Simulation summary

formula & space group & case & lab value & functional & largest single-site spin moment (m_max) [μ_B] \\
\hline
alpha-manganous sulfate & - & applied [010]–[100] shear of +3% & unstrained MnSO4 (orthorhombic, Cmcm): ordered moment = 4.8 μB (for Mn, 4.2 K) & mBJ & 4.628 \\
iron(II) metasilicate & Pmma & - & - & r2SCAN+rVV10 & 3.654 \\